Calculated properties

When Ca1 Ge1 Ni2 Si1 [P4/nmm] is calculated with PBEsol (remark: doubtful), the elastic stiffness coefficient c12 is 60.92 GPa.